Pt2CoAl3 (P4/mmm) | r2SCAN | bulk elastic modulus 206 GPa
Mn3Ge (Pm-3m), +1.5% uniaxial strain along [001] | WC | total magnetic moment per atom 1.25 μB per atom [observed: unstrained Mn3Ge (D0_22, I4/mmm): saturation moment per atom 0.23 μB (298 K, composition Mn3.4Ge)]
Ti3Pt2NiSi3 (P3m1), +2% uniaxial strain along [11-20] | LAK | mh* (harmonic average over directions) 0.893 mₑ
Cu2Ge3 (P63/mmc) | PET-OMAD-S (machine-learned potential) | mean atomic volume 15.9 A^3/atom